Simulation summary

According to r²SCAN, RhInSrO4 (space group Pmn21, no. 31) has an E_form of -1.9 eV per atom.

According to r²SCAN, CrNbLiB6 (space group P63/mmc, no. 194) (spin-unpolarized) has an E_form of -0.5 eV per atom.